MoSnTe4 (#156) | r²SCAN+rVV10 | formation energy 0.0 eV per atom